Simulation summary

## ZrWMo₄N₆ [P3m1, No. 156], uniaxially strained by +3% along [1-100]
GGA-PBEsol results
density of states N(E) averaged over approximately EF ± 0.4 eV: 0.426 states/eV per atom
strain-induced change in total energy: 12.65 meV/atom
σ_uniaxial (tensile > 0): 13.41 GPa

## W₂Re₂S₃Se₅ [P3m1, No. 156]
GGA-PBE results
density of states N(E) averaged over approximately EF ± 0.4 eV: 0.447 states/eV per atom